Calculated properties

According to r²SCAN+rVV10, the etch step (*Si)2(*SiH)SiH + HCl(g) → (*Si)2(*SiH)SiCl + H2(g) (HCl replacing H) on (2×1) Si(100) with H on every dimer atom, one each (1.18 nm² supercell) (remark: this method missed its lab check on barriers) has an intrinsic activation energy (relative to the adsorbed reactant) of 1.22 eV, a transition-state energy relative to the separated reactants of 1.06 eV, a reverse barrier from the adsorbed products of 1.94 eV and an overall activation energy with desorption included, taken as the largest climb from any state to a later one of 1.22 eV.